single gas-phase pair of neutral Cs and La atoms, lowest-lying state found, unrestricted orbitals by scalar-relativistic MP2 (remark: unlike r2SCAN's) → net number of unpaired spins (1.8 Å apart) 2, net number of unpaired spins (3 Å apart) 2
the reaction AlH2(N(CH3)2)* → AlH(N(CH3)2)* + H* on Al-terminated RuAl(100) by optB88-vdW//rev-vdW-DF2 (remark: the same calculation in rev-vdW-DF2 missed its lab check) → activation barrier from the adsorbed reactant 0.88 eV, energy of the transition state relative to the gas-phase reactant -1.83 eV